Simulation summary

famatinite (Cu3SbS4); r²SCAN+rVV10; mass per unit volume: 4.78 g/cm^3; energy above the convex hull of competing phases: 18 meV atom⁻¹; cohesive energy of the solid: 3.75 eV per atom; total DOS at the Fermi energy: 0.13 per eV per atom; vs experiment: density = 4.52 g/cm³ (famatinite)
AgCuHgSnS4 (I-4), (112) surface; r²SCAN; γ_surf: 0.47 J/m^2
Ba3In4Bi4 (Immm), (121) surface; RPBE (remark: relaxed again to a volume 10% larger than its try's); E_ad of H using RPBE: 0.41 eV; RPBE E_ad(OH): -0.85 eV; ΔE_H* − ΔE_OH* from RPBE: 1.26 eV
Ca1 Ge1 O5 Zr1 (#2); r²SCAN+rVV10; average volume per atom: 13.1 Å³ per atom
zinc orthoborate (Zn3(BO3)2) (#2); HSE06; calculated E_g^dir: 4.95 eV
Mn1 O4 V2 (#141); r²SCAN; bulk modulus B_0: 176 GPa
ordered Cd0.5Zn0.5Te0.25Se0.75 (#5); G0W0 with spin-orbit coupling; calculated bandgap energy: 1.79 eV
c-boron phosphide, Ge_{P} center; r²SCAN, against HSE06's band edges; deepest defect transition level, from the nearer of the VBM and CBM: 0.25 eV; ionisation energy of the Ge acceptor (E_A − E_VBM): 0.25 eV